Calculated properties

| Compound | Space group | Case | Theory | Remark | Result | measured |
|---|---|---|---|---|---|---|
| SbGaSe2Te | R3m, #160 | two-dimensional crystal, 1 layer thick | LDA | - | cleavage energy Ecl 0.3 J m⁻² | - |
| ordered Sn0.25Si0.75 | R3m, #160 | P_Si (next to 4 Si), 1-in-21 replacement | HSE06 | doubtful | net spin magnetic moment per cell 1 μ_B | - |
| LaYAlGaO6 | R3, #146 | Cd_Al, 1-in-4 replacement | PBE | - | unit-cell edge length a 5.533 Å; lattice constant c 13.51 Å; ⟨dNN⟩ (dopant site, 6-fold coordination) 2.199 Å; volumetric strain based on volume per atom 5.071 % | - |
| Ti2ZrCN2 | I4mm, #107 | (110) face, film thickness 6.6 Å | r²SCAN | - | mean NN distance 2.101 Å; z_max − z_min of the slab's atomic positions 4.559 Å; minimum distance between any two atoms 2.001 Å | - |
| B1 potassium fluoride | - | (001) face, film thickness 16.0 Å | WC | - | calculated electronic band gap 5.4 eV | bulk KF (rock-salt, Fm-3m): band gap = 11.0 eV (approximate) |
| A15 niobium-germanium | - | - | rSCAN | - | average DOS within approximately ±0.4 eV of the Fermi level 1.073 states/eV per atom | - |
| Ga5AlN6 (gallium aluminum nitride) | P3m1, #156 | Pb_Ga (site 5 of 5), 1-in-20 replacement | LDA | doubtful: it includes the strain energy of another functional's geometry | ΔE_sub 4.5 eV | - |
| ordered Mg0.75Cd0.25O | C2/m, #12 | (010) face, film thickness 7.7 Å | PBE0@PBE | - | E_vac − E_CBM 3.2 eV | - |
| SrRh2Ge2 (strontium rhodium germanide) | I4/mmm, #139 | (101) face, film thickness 7.9 Å | PBE | - | electron work function 4.2 eV | - |
| L12 TaIr3 | Pm-3m | (111) surface, 9.1 Å film | PBE | - | mean NN distance 2.666 Å; z_max − z_min of the slab's atomic positions 6.691 Å; minimum distance between any two atoms 2.638 Å | - |
| InI (indium(I) iodide) | Cmcm, #63 | (001) face, film thickness 9.4 Å | HSE06 | - | calculated min. direct gap 2.162 eV | - |
| Lu2Si3N4O3 | P-421m, #113 | - | HSE06@PBE | - | calculated electronic band gap 3.9 eV | - |